Calculations on interstitial O near the Si(001)/HfSiO4 interface (0.8 Å into the amorphous HfSiO4 from interface 2, the lower (001) face of Si against HfSiO4, bonded to 2 Hf at charge 0, bonded to 1 Hf + 1 Si at charge -2) with TASK (remark: one site in one model; shallow levels aren't counted; includes a wider rearrangement of the stack; the defect moves or rebonds away from this site; its depth differs with its charge) yield a stable charge with the Fermi level at the VBM of Si of 0.00 e and a stable charge with the Fermi level at the CBM of Si of -2 e.

With r2SCAN meta-GGA, we obtain for the N_Si point defect near the HfO2/Si(001) interface (depth 2.1 Å in the Si, upper (001) face against HfO2, interface 1) (remark: one site in one model; shallow levels aren't counted; includes a wider rearrangement of the stack; its depth differs with its charge) a stable charge with the Fermi level at the VBM of Si of 1 e and a stable charge with the Fermi level at the CBM of Si of -1 e.